First-principles data

r²SCAN predicts that neutral interstitial gold in cubic AuTi$_{3}$C in Pm$\bar{3}$m, #221 (40-atom cell) has an electronic density of states near the Fermi level (within about 0.4 eV) of 0.688 states/eV per atom. r²SCAN+SOC gives neutral interstitial silver in hexagonal Ag$_{6}$La$_{2}$Ca in P6/mmm, #191 (27-atom cell) an electronic density of states near the Fermi level (within about 0.4 eV) of 0.628 states/eV per atom.